Computed values

LDA predicts that hexagonal Nb3TiZr2 [P-6m2] (remark: doubtful: it includes the strain energy of another functional's geometry) has a ΔE_mix vs. P-6m2 ZrTi2 and P-6m2 ZrNb2 of 15.56 meV atom⁻¹.